Calculated properties

- amorphous Si36N22C28H54 (SiCN:H, [H] = 39 at.%), reaction Si-C + H2S → Si-SH + H-C of one molecule with one Si-C bond, attack on one representative Si center with 1 H, 1 N and 2 C neighbors, breaking its 1.85 Å bond to C with 1 H and 3 Si neighbors at 106°, 110° and 116° to that bond: PBE0-D3(BJ) on r²SCAN+rVV10 geometries (remark: the glass is a bond-switching model) calculated Γ-point band gap of the cell before the molecule is introduced 5.67 eV, calculated zone-center band gap of the supercell with the intact molecule next to the reaction site 5.67 eV, calculated HOMO–LUMO gap of the transition-state cell at Γ 4.91 eV, calculated HOMO–LUMO gap of the product cell at Γ 5.70 eV
- Si40C44H60 model of a-SiC:H at 42 at% H, reaction Si-H + NH3 → Si-NH2 + H2 of one molecule with one Si-H bond, at one 1.49 Å bond picked as typical, with the attacked Si bonded to 1 H, 2 C and 1 Si, and the leaving H to 1 Si: PBE0-D3(BJ) on r²SCAN+rVV10 geometries (remark: the glass is a bond-switching model) calculated Γ-point band gap of the cell before the molecule is introduced 4.32 eV, calculated zone-center band gap of the supercell with the intact molecule next to the reaction site 4.33 eV, calculated HOMO–LUMO gap of the transition-state cell at Γ 4.33 eV, calculated HOMO–LUMO gap of the product cell at Γ 4.34 eV
- porous OSG (SiCOH) network of composition Si27C18O45H54 with three Si atoms for every two methyl groups, reaction Si-O + H2O → Si-OH + H-O of one molecule with one Si-O bond, one site chosen for a low-lying TS, d(Si–O) = 1.61 Å, ∠Si–O–Si = 133°, 4 O on the attacked Si, 2 Si on the leaving O: PBE0-D3(BJ) on r²SCAN+rVV10 geometries (remark: the glass is a bond-switching model) calculated Γ-point band gap of the cell before the molecule is introduced 7.77 eV, calculated zone-center band gap of the supercell with the intact molecule next to the reaction site 7.63 eV, calculated HOMO–LUMO gap of the transition-state cell at Γ 7.53 eV, calculated HOMO–LUMO gap of the product cell at Γ 7.74 eV
- non-crystalline La2Si2O7, reaction La-O + H2O → La-OH + H-O of one molecule with one La-O bond, one typical site: 2.51 Å bond, attacked La with 7 O neighbors, leaving O with 1 Si and 2 La neighbors, angles to the bond 97° and 136°: PBE0-D3(BJ) on r²SCAN+rVV10 geometries (remark: a learned potential made the glass) calculated Γ-point band gap of the cell before the molecule is introduced 6.96 eV, calculated zone-center band gap of the supercell with the intact molecule next to the reaction site 7.02 eV, calculated HOMO–LUMO gap of the transition-state cell at Γ 6.96 eV, calculated HOMO–LUMO gap of the product cell at Γ 7.03 eV
- non-crystalline Zr2Al2O7, reaction Zr-O + H2O → Zr-OH + H-O of one molecule with one Zr-O bond, one typical bond, r = 2.06 Å, θ(Zr–O–Zr) = 111°/121° to it, nearest neighbors of attacked Zr: 8 O, of leaving O: 3 Zr: PBE0-D3(BJ) on r²SCAN+rVV10 geometries (remark: a learned potential made the glass; the attacked bond doesn't fully break) calculated HOMO–LUMO gap of the product cell at Γ 5.84 eV
- amorphous SiOCN (hydrogen content 11 at.%, cell composition Si40O40N18C10H14), reaction Si-O + H2O → Si-OH + H-O of one molecule with one Si-O bond, for a single site chosen for its low-energy product, bond length 1.67 Å, the Si under attack bound to 3 O and 1 C and the departing O to 2 Si at 172° to that bond: PBE0-D3(BJ) on r²SCAN+rVV10 geometries (remark: the glass is a bond-switching model) calculated Γ-point band gap of the cell before the molecule is introduced 6.46 eV, calculated zone-center band gap of the supercell with the intact molecule next to the reaction site 6.41 eV, calculated HOMO–LUMO gap of the transition-state cell at Γ 6.43 eV, calculated HOMO–LUMO gap of the product cell at Γ 6.60 eV
- amorphous Hf2Si2O5N2, reaction Hf-N + HF → Hf-F + H-N of one molecule with one Hf-N bond, at one 2.21 Å bond picked as typical, with the attacked Hf bonded to 5 O and 1 N, and the leaving N to 1 Si and 3 Hf at angles of 99°, 104° and 120° to the bond: PBE0-D3(BJ) on r²SCAN+rVV10 geometries (remark: a learned potential made the glass) calculated Γ-point band gap of the cell before the molecule is introduced 5.32 eV
- P2O5-SiO2 glass with an atomic ratio Si:P of 8:1 (model composition Si32P4O74), reaction P=O + HF → P(F)-OH of one molecule with one P=O bond, reaction at one representative 1.45 Å bond, the attacked phosphorus lying 1.45, 1.57, 1.57 and 1.58 Å from its four bonded O atoms, the double-bonded oxygen joined to 1 P: PBE0-D3(BJ) on r²SCAN+rVV10 geometries (remark: the glass is a bond-switching model) calculated Γ-point band gap of the cell before the molecule is introduced 7.93 eV, calculated zone-center band gap of the supercell with the intact molecule next to the reaction site 7.90 eV, calculated HOMO–LUMO gap of the transition-state cell at Γ 7.86 eV, calculated HOMO–LUMO gap of the product cell at Γ 7.89 eV
- amorphous InGaZnO4, reaction Ga-O + HF → Ga-F + H-O of one molecule with one Ga-O bond, at one 1.89 Å bond picked for a low product, with the attacked Ga bonded to 5 O, and the leaving O to 2 Ga and 1 Zn at angles of 96° and 149° to the bond: PBE0-D3(BJ) on r²SCAN+rVV10 geometries (remark: a learned potential made the glass) calculated Γ-point band gap of the cell before the molecule is introduced 3.24 eV
- fluorosilicate glass (SiOF) with 7% F (modelled as Si36F8O68), reaction Si-O + HCl → Si-Cl + H-O of one molecule with one Si-O bond, at one 1.62 Å bond picked for a low product, with the attacked Si bonded to 1 F and 3 O, and the leaving O to 2 Si at an angle of 135° to the bond: PBE0-D3(BJ) on r²SCAN+rVV10 geometries (remark: the glass is a bond-switching model) calculated Γ-point band gap of the cell before the molecule is introduced 8.41 eV, calculated zone-center band gap of the supercell with the intact molecule next to the reaction site 7.90 eV, calculated HOMO–LUMO gap of the transition-state cell at Γ 7.24 eV, calculated HOMO–LUMO gap of the product cell at Γ 8.39 eV
- amorphous SrTiO3, reaction Ti-O + H2O → Ti-OH + H-O of one molecule with one Ti-O bond, at one 1.96 Å bond picked for a low product, with the attacked Ti bonded to 5 O, and the leaving O to 2 Ti and 1 Sr at angles of 103° and 121° to the bond: PBE0-D3(BJ) on r²SCAN+rVV10 geometries (remark: a learned potential made the glass; the attacked bond doesn't fully break) calculated HOMO–LUMO gap of the transition-state cell at Γ 5.62 eV, calculated HOMO–LUMO gap of the product cell at Γ 5.56 eV
- silicon-rich hydrogenated amorphous silicon nitride (SiN:H) with 13% H (modelled as Si52N56H16), reaction Si-Si + H2O → Si-OH + H-Si of one molecule with one Si-Si bond, at one 2.37 Å bond picked for a low product, with the attacked Si bonded to 3 N and 1 Si, and the leaving Si to 3 N and 1 Si at angles of 98°, 98° and 117° to the bond: r²SCAN+rVV10 (remark: the glass is a bond-switching model) calculated Γ-point band gap of the cell before the molecule is introduced 2.51 eV, calculated zone-center band gap of the supercell with the intact molecule next to the reaction site 2.44 eV, calculated HOMO–LUMO gap of the transition-state cell at Γ 2.19 eV, calculated HOMO–LUMO gap of the product cell at Γ 2.52 eV
- amorphous silicon oxycarbide with 9% C and no H (modelled as Si42C10O64), reaction Si-O + H2O → Si-OH + H-O of one molecule with one Si-O bond, at one 1.61 Å bond picked as typical, with the attacked Si bonded to 4 O, and the leaving O to 2 Si at an angle of 129° to the bond: r²SCAN+rVV10 (remark: the glass is a bond-switching model; the attacked bond doesn't fully break) calculated HOMO–LUMO gap of the transition-state cell at Γ 5.28 eV, calculated HOMO–LUMO gap of the product cell at Γ 5.27 eV
- non-crystalline Al3O3N, reaction Al-O + H2O → Al-OH + H-O of one molecule with one Al-O bond, at one 1.77 Å bond picked for a low product, with the attacked Al bonded to 3 O and 1 N, and the leaving O to 3 Al at angles of 92° and 134° to the bond: PBE0-D3(BJ) on r²SCAN+rVV10 geometries (remark: a learned potential made the glass) calculated Γ-point band gap of the cell before the molecule is introduced 5.47 eV
- non-crystalline AlN, reaction Al-N + HCl → Al-Cl + H-N of one molecule with one Al-N bond, one scissile bond of 1.85 Å picked for a low-energy TS, attacked Al centre bearing 4 N, departing N bearing 4 Al at 88°, 92° and 113° to the scissile bond: PBE0-D3(BJ) on r²SCAN+rVV10 geometries (remark: a learned potential made the glass; the molecule falls apart with no barrier; the attacked bond doesn't fully break) calculated HOMO–LUMO gap of the product cell at Γ 4.39 eV
- non-crystalline Al2SiO5, reaction Si-O + HF → Si-F + H-O of one molecule with one Si-O bond, attack on Si bonded to 4 O, cleaving one typical 1.63 Å bond to O that bridges 2 Si at 170°: PBE0-D3(BJ) on r²SCAN+rVV10 geometries (remark: a learned potential made the glass) calculated Γ-point band gap of the cell before the molecule is introduced 6.47 eV, calculated zone-center band gap of the supercell with the intact molecule next to the reaction site 6.45 eV, calculated HOMO–LUMO gap of the product cell at Γ 6.45 eV
- amorphous Al2O3, reaction Al-O + NH3 → Al-NH2 + H-O of one molecule with one Al-O bond, at one 1.77 Å bond picked as typical, with the attacked Al bonded to 4 O, and the leaving O to 3 Al at angles of 115° and 118° to the bond: PBE0-D3(BJ) on r²SCAN+rVV10 geometries (remark: a learned potential made the glass; the attacked bond doesn't fully break) calculated HOMO–LUMO gap of the product cell at Γ 5.98 eV
- non-crystalline Si4O5N2, reaction Si-N + HF → Si-F + H-N of one molecule with one Si-N bond, N bound to 3 Si is displaced from Si with 2 O and 2 N ligands, at a single representative 1.73 Å bond forming Si–N–Si angles of 107° and 129°: r²SCAN+rVV10 (remark: a learned potential made the glass) calculated Γ-point band gap of the cell before the molecule is introduced 4.91 eV, calculated zone-center band gap of the supercell with the intact molecule next to the reaction site 4.91 eV
- non-crystalline HfAl2O5, reaction Al-O + H2O → Al-OH + H-O of one molecule with one Al-O bond, for a representative 1.77 Å bond between the Al under attack (bound to 4 O) and the leaving-group O (bound to 2 Al and 1 Hf, at 113° and 142° to the bond): PBE0-D3(BJ) on r²SCAN+rVV10 geometries (remark: a learned potential made the glass) calculated Γ-point band gap of the cell before the molecule is introduced 6.57 eV, calculated zone-center band gap of the supercell with the intact molecule next to the reaction site 6.60 eV
- amorphous organosilicate dielectric (SiCOH) averaging 0.33 methyl groups per silicon atom (simulated as Si30C10O55H30), reaction Si-CH3 + HCl → Si-Cl + CH4 of one molecule with one Si-CH3 bond, attack at the Si of one SiO3C1 unit, 1.84 Å bond picked for low final-state energy, leaving C attached to 3 H and 1 Si at 111°, 111° and 111° to this bond: PBE0-D3(BJ) on r²SCAN+rVV10 geometries (remark: the glass is a bond-switching model) calculated Γ-point band gap of the cell before the molecule is introduced 8.08 eV, calculated zone-center band gap of the supercell with the intact molecule next to the reaction site 8.10 eV, calculated HOMO–LUMO gap of the transition-state cell at Γ 6.33 eV, calculated HOMO–LUMO gap of the product cell at Γ 8.03 eV
- non-crystalline GeS2, reaction S-S + HF → S-F + H-S of one molecule with one S-S bond, at one 2.05 Å bond picked for a low transition state and as typical, with the attacked S bonded to 1 S and 1 Ge, and the leaving S to 1 S and 1 Ge at an angle of 100° to the bond: PBE0-D3(BJ) on r²SCAN+rVV10 geometries (remark: a learned potential made the glass) calculated Γ-point band gap of the cell before the molecule is introduced 3.29 eV, calculated zone-center band gap of the supercell with the intact molecule next to the reaction site 3.30 eV, calculated HOMO–LUMO gap of the product cell at Γ 3.38 eV
- amorphous MgAl2O4, reaction Al-O + H2O → Al-OH + H-O of one molecule with one Al-O bond, at one 1.78 Å bond picked as typical, with the attacked Al bonded to 4 O, and the leaving O to 3 Al at angles of 112° and 117° to the bond: PBE0-D3(BJ) on r²SCAN+rVV10 geometries (remark: a learned potential made the glass; the attacked bond doesn't fully break; a higher saddle may lie on the way) calculated HOMO–LUMO gap of the transition-state cell at Γ 5.85 eV
- amorphous SiO_x network with stoichiometry x = 1.5 (represented by Si44O66), reaction Si-O + HF → Si-F + H-O of one molecule with one Si-O bond, at one 1.65 Å bond picked for a low product, with the attacked Si bonded to 2 O and 2 Si, and the leaving O to 2 Si at an angle of 153° to the bond: PBE0-D3(BJ) on r²SCAN+rVV10 geometries (remark: the glass is a bond-switching model) calculated Γ-point band gap of the cell before the molecule is introduced 4.65 eV, calculated zone-center band gap of the supercell with the intact molecule next to the reaction site 4.64 eV, calculated HOMO–LUMO gap of the transition-state cell at Γ 4.39 eV, calculated HOMO–LUMO gap of the product cell at Γ 4.69 eV
- amorphous SiBCN with 8% H (modelled as Si28B24N54C8H10), reaction Si-C + NH3 → Si-NH2 + H-C of one molecule with one Si-C bond, at one 1.81 Å bond picked as typical, with the attacked Si bonded to 2 N and 2 C, and the leaving C to 2 B and 2 Si at angles of 81°, 104° and 132° to the bond: PBE0-D3(BJ) on r²SCAN+rVV10 geometries (remark: the glass is a bond-switching model; this glass's gap and easiest reactions may be those of defects; the attacked bond doesn't fully break) calculated HOMO–LUMO gap of the transition-state cell at Γ 4.05 eV, calculated HOMO–LUMO gap of the product cell at Γ 4.18 eV
- amorphous Si2N2O, reaction Si-N + H2 → Si-H + H-N of one molecule with one Si-N bond, at one 1.73 Å bond picked as typical, with the attacked Si bonded to 1 O and 3 N, and the leaving N to 3 Si at angles of 86° and 119° to the bond: PBE0-D3(BJ) on r²SCAN+rVV10 geometries (remark: a learned potential made the glass) calculated Γ-point band gap of the cell before the molecule is introduced 5.91 eV, calculated zone-center band gap of the supercell with the intact molecule next to the reaction site 5.93 eV
- non-crystalline Y2O3, reaction Y-O + HF → Y-F + H-O of one molecule with one Y-O bond, for one 2.32 Å Y–O bond chosen for its low-energy transition state, attacked Y coordinated by 6 O, leaving O by 3 Y, Y–O–Y angles 96° and 131° to that bond: PBE0-D3(BJ) on r²SCAN+rVV10 geometries (remark: a learned potential made the glass; the molecule falls apart with no barrier) calculated HOMO–LUMO gap of the product cell at Γ 6.06 eV
- amorphous HfSiO4, reaction Hf-O + HCl → Hf-Cl + H-O of one molecule with one Hf-O bond, at one 2 Å bond picked for a low transition state, with the attacked Hf bonded to 6 O, and the leaving O to 1 Si and 1 Hf at an angle of 164° to the bond: PBE0-D3(BJ) on r²SCAN+rVV10 geometries (remark: a learned potential made the glass) calculated Γ-point band gap of the cell before the molecule is introduced 6.72 eV
- amorphous Zn2SiO4, reaction Si-O + HF → Si-F + H-O of one molecule with one Si-O bond, at one 1.63 Å bond picked as typical, with the attacked Si bonded to 4 O, and the leaving O to 1 Si and 2 Zn at angles of 122° and 129° to the bond: PBE0-D3(BJ) on r²SCAN+rVV10 geometries (remark: a learned potential made the glass; a higher saddle may lie on the way) calculated HOMO–LUMO gap of the transition-state cell at Γ 4.79 eV
- non-crystalline TiSi2O6, reaction Ti-O + H2O → Ti-OH + H-O of one molecule with one Ti-O bond, at a representative 1.8 Å Ti–O bond, with the attacked Ti coordinated by 5 O, and the leaving O by 1 Si and 1 Ti at 123° to that bond: PBE0-D3(BJ) on r²SCAN+rVV10 geometries (remark: a learned potential made the glass; the attacked bond doesn't fully break) calculated HOMO–LUMO gap of the product cell at Γ 5.69 eV
- amorphous sp² network of BN, reaction B-N + NH3 → B-NH2 + H-N of one molecule with one B-N bond, for one 1.48 Å B–N bond chosen for its low-energy transition state, attacked B coordinated by 3 N, leaving N by 3 B, B–N–B angles 102° and 143° to that bond: PBE0-D3(BJ) on r²SCAN+rVV10 geometries (remark: the glass is a bond-switching model; the highest of 2 saddles) calculated HOMO–LUMO gap of the transition-state cell at Γ 4.28 eV
- hydrogenated amorphous carbon with 36 atomic percent hydrogen (simulated as C96H54), reaction C=C + HF → C(F)-CH of one molecule with one C=C bond, at one 1.34 Å bond picked for a low transition state, with the attacked C bonded to 3 C, and the double bond's other C to 1 H and 2 C at angles of 116° and 128° to the bond: PBE0-D3(BJ) on r²SCAN+rVV10 geometries (remark: the glass is a bond-switching model) calculated Γ-point band gap of the cell before the molecule is introduced 4.30 eV, calculated zone-center band gap of the supercell with the intact molecule next to the reaction site 4.29 eV, calculated HOMO–LUMO gap of the transition-state cell at Γ 2.73 eV, calculated HOMO–LUMO gap of the product cell at Γ 4.30 eV
- a-SiO2 with OH:Si = 1:6 (Si36O75H6 cell), reaction Si-OH + H2O → Si-OH + H2O of one molecule with one Si-OH bond, for a single site chosen for its low-energy transition state, bond length 1.62 Å, the Si under attack bound to 4 O and the departing O to 1 H and 1 Si at 114° to that bond: PBE0-D3(BJ) on r²SCAN+rVV10 geometries (remark: the glass is a bond-switching model; the highest of 2 saddles) calculated HOMO–LUMO gap of the transition-state cell at Γ 7.71 eV